Calculated properties

ωB97M-V//PBE0-D3(BJ) predicts that the gas-phase reaction GaEt → Ga + Et (remark: not checked against measurements) has a bond dissociation enthalpy (BDE) at 298 K of 234.1 kJ mol⁻¹, a Gibbs energy change on reaction at 298 K and 1 bar of 197 kJ mol⁻¹, a Gibbs energy change on reaction at 500 K and 1 bar of 171 kJ mol⁻¹ and a Gibbs energy change on reaction at 700 K and 1 bar of 145 kJ mol⁻¹.
CCSD(T)//PBE0-D3(BJ) gives the gas-phase reaction SeHCl → SeH + Cl a bond dissociation enthalpy (BDE) at 298 K of 239.0 kJ mol⁻¹.
ωB97M-V//PBE0-D3(BJ) gives the gas-phase reaction GeH2(NMe2)2 → GeH(NMe2)2 + H a bond dissociation enthalpy (BDE) at 298 K of 336.0 kJ mol⁻¹, a Gibbs energy change on reaction at 298 K and 1 bar of 298 kJ mol⁻¹, a Gibbs energy change on reaction at 500 K and 1 bar of 272 kJ mol⁻¹ and a Gibbs energy change on reaction at 700 K and 1 bar of 245 kJ mol⁻¹.
CCSD(T)//PBE0-D3(BJ) gives the gas-phase reaction ReCl6 → ReCl5 + Cl (remark: spin-orbit coupling is treated only roughly; the program warned about an electronic state) a bond dissociation enthalpy (BDE) at 298 K of 108.5 kJ mol⁻¹.